Computed values

With LAK on r²SCAN geometries, we obtain for an In atom (bonded to 5 O; to 6 O without the defect; 2.78 Å from the defect) at an O vacancy holding two H (charge 0; as two H on metals; the missing O was bonded to 2 In and 2 Zn; nearest metals In at 2.0 Å, Zn at 2.1 Å, Zn at 2.2 Å, In at 2.9 Å and Ga at 3.1 Å) in amorphous 1:1:4 indium-gallium-zinc oxide (remark: such values missed their lab check, which had only other elements; a learned potential made the glass) a quadrupole coupling C_Q of ¹¹⁵In of 274 MHz.
Calculations on an In atom (with a share of the trapped electrons; neighbours O at 2.12, 2.15, 2.18 and 2.20 Å; nearest metal In at 2.77 Å; 4.55 Å from the defect) at interstitial H (charge -1; as a hydroxyl; nearest metals In at 2.5 Å, Zn at 2.5 Å, In at 2.6 Å, In at 2.7 Å and In at 3.0 Å) in amorphous oxide of In and Zn in the atomic ratio 2:1 with r2SCAN (remark: such values missed their lab check, which had only other elements; a learned potential made the glass; it may ionize in a larger cell; metals trap two of the electrons, and in HSE06 such forms are almost never as stable as charge +1) yield a quadrupole coupling C_Q of ¹¹⁵In of -154 MHz and a field-gradient asymmetry η of 0.66.